Simulation summary

Q: What does RPA@r2SCAN give for SnGe (space group P4/nmm, no. 129) (remark: doubtful: it includes the strain energy of another functional's geometry)?
A: The enthalpy of formation is 0.34 eV per atom.

Q: What does r2SCAN+D3(BJ)-ATM give for hafnium(IV) oxide (HfO2) (space group C2/m, no. 12) (remark: doubtful: it includes the strain energy of another functional's geometry)?
A: The enthalpy of formation is -3.70 eV per atom.
As measured, HfO2 (phase not stated) has a formation enthalpy of -1140 kJ/mol, or -3.94 eV/atom (298 K).

Q: What does MACE-MPA-0 (machine-learned potential) give for SrPb4SeS4 (space group Imm2, no. 44)?
A: The enthalpy of formation is -0.87 eV per atom.

Q: What does DFT-PBEsol give for ScSb3SeTe5 (space group R3m, no. 160) (remark: doubtful: it includes the strain energy of another functional's geometry)?
A: The enthalpy of formation is -0.44 eV per atom.

Q: What does TM give for TaTiRu3Co3 (space group P4mm, no. 99)?
A: The enthalpy of formation is -0.18 eV per atom.

Q: What does optB86b-vdW give for SrZnInAl2 (space group Imm2, no. 44) (remark: doubtful: it includes the strain energy of another functional's geometry)?
A: The enthalpy of formation is -0.30 eV per atom.

Q: What does DFT-PBEsol give for MgCd3HgSe5 (space group R3m, no. 160)?
A: The enthalpy of formation is -0.62 eV per atom.

Q: What does DFT-HSE06 give for MgGeSbAsO8 (space group Cm, no. 8)?
A: The enthalpy of formation is -1.53 eV per atom.

Q: What does r2SCAN+rVV10 give for HgGa2Se2Te2 (space group C2, no. 5)?
A: The enthalpy of formation is -0.46 eV per atom.

Q: What does SOGGA give for ZrSnTe4 (space group P2/m, no. 10) (remark: doubtful: it includes the strain energy of another functional's geometry)?
A: The enthalpy of formation is -0.43 eV per atom.

Task: estimate the DFT (LDA) result for TiMnRhGe (space group F-43m, no. 216).
Answer: enthalpy of formation -0.63 eV per atom

Q: What does DFT-PBEsol give for HfMoSn2S8 (space group C2/m, no. 12)?
A: The enthalpy of formation is -0.70 eV per atom.

Task: estimate the vdW-DF-C09 result for AgNiSb2 (space group P-3m1, no. 164).
Answer: enthalpy of formation -0.01 eV per atom

Q: What does DFT-PBEsol give for Zr3ON (space group R32, no. 155)?
A: The enthalpy of formation is -1.93 eV per atom.

Task: estimate the DFT-HSE06 result for In2CuAu (space group Amm2, no. 38).
Answer: enthalpy of formation -0.06 eV per atom

Task: estimate the r2SCAN+D3(BJ) result for Sn2TeS6 (space group P-31m).
Answer: enthalpy of formation -0.39 eV per atom

Q: What does DFT-HSE06 give for Pd3CuGa2 (space group P4/mmm, no. 123)?
A: The enthalpy of formation is -0.65 eV per atom.

Task: estimate the mBEEF result for FeIrSi2 (space group P4/mmm).
Answer: enthalpy of formation -0.32 eV per atom

Q: What does DFT (LDA) give for Hf3Zr2S6Se4 (space group P3m1) (remark: doubtful: it includes the strain energy of another functional's geometry)?
A: The enthalpy of formation is -1.54 eV per atom.

Task: estimate the PET-OMat-S (machine-learned potential) result for Pb5S2Te3 (space group C2/m, no. 12).
Answer: enthalpy of formation -0.45 eV per atom

Q: What does SOGGA11 give for Sn2Ta2O7 (space group C2/m) (remark: doubtful: it includes the strain energy of another functional's geometry)?
A: The enthalpy of formation is -1.83 eV per atom.

Task: estimate the DFT-r2SCAN result for BeZnSi2Bi4 (space group I-4).
Answer: enthalpy of formation 0.25 eV per atom

Q: What does DFT (LDA) give for In2Sb2SeSTe4 (space group P2/m, no. 10)?
A: The enthalpy of formation is -0.27 eV per atom.

Q: What does PET-MAD-S 1.6 (machine-learned potential) give for Al3As2Sb (space group P3m1, no. 156)?
A: The enthalpy of formation is -0.45 eV per atom.